amorphous SiO2 with 4.1 OH per nm², reaction O-H* + SiH3Me → O-SiH2Me* + H2 (SiH3Me = methylsilane), 1.45 nm² cell, gas at 10 Pa
functional: transition-state theory on r2SCAN+rVV10
remark: this method missed its lab check on sticking probabilities; one patch of a glass that a learned potential made; the slab has a lower form
k_B T² d ln k/dT for the reaction from the adsorbed state at 250 °C: 1.33 eV
base-10 logarithm of the Arrhenius A factor for reaction from the adsorbed precursor state in s⁻¹ at 250 °C: 10.8
log10[k(250 °C)/s⁻¹] for the adsorbed precursor state reacting: -2.0
log10 of the rate constant of the reverse reaction in s⁻¹ at 250 °C: -11.5
log10 of the reactive uptake coefficient at 250 °C: -13.4

non-crystalline Si3N4 with 4.3 surface NH2 and 4.3 surface NH per square nanometer, reaction N-H* + Ru(EtCp)2 → N-Ru(EtCp)* + EtCpH (Ru(EtCp)2 = bis(ethylcyclopentadienyl)ruthenium) at a full inhibitor layer of benzoic acid (bound by PhCOOH + NH2* → C7H5O2* + NH3; 4.3 per nm²), supercell area 1.16 nm², p_gas = 10 Pa
functional: transition-state theory on optB88-vdW//r2SCAN+rVV10
remark: not checked against measurements; from a constrained structure, not a true saddle; its edge-sharing tetrahedra may be unusually reactive; one patch of a glass that a learned potential made; the slab has a lower form; with estimated vibrations
k_B T² d ln k/dT for the reaction from the adsorbed state at 250 °C: 9.89 eV
log10[k(250 °C)/s⁻¹] for the adsorbed precursor state reacting: -82.3
log10 of the reactive uptake coefficient at 250 °C: -92.8